Computed values

Q: What does DFT (PBE) give for Ba substituting for K in KMgP in Cmme (under -4.5% of biaxial strain in the (110) plane (on the ordered crystal's own axes), 1 in 8)?
A: The computed maximum gap around the Fermi energy is 1.536 eV and the computed electronic gap between occupied and empty levels is 0.000 eV.